First-principles data

Within r2SCAN, PbGd2O2 in I4/mmm is found to have a bulk modulus of 63 GPa.
NdMn3V4O12 in Im-3 was studied in r2SCAN (remark: 4f levels left out), where its calculated band gap E$_g$ equals 0.00 eV.